Computed values

## columbite MnNb2O6
DFT-PBE results
formation energy: -2.42 eV atom⁻¹